{"compound": "Pb2MgSnTe4", "space_group": "R3m", "system": "-1% biaxial strain in the (11-20) plane", "method": "r2SCAN", "lowest optical phonon at the zone centre (negative if imaginary) [cm⁻¹]": 31.97}
{"compound": "rhombohedral SrPtAuIn", "space_group": "R3m", "method": "SevenNet-l3i5 (machine-learned potential)", "remark": "without LO-TO splitting", "highest zone-center phonon frequency [cm⁻¹]": 153}
{"compound": "Zr3Pd4Bi4", "space_group": "I-42m", "method": "r2SCAN+SOC", "hole mass (harmonic mean over directions) [m_e]": 0.600}
{"compound": "SrAl2S4", "space_group": "I422", "method": "SG4", "formation energy [eV per atom]": -1.38}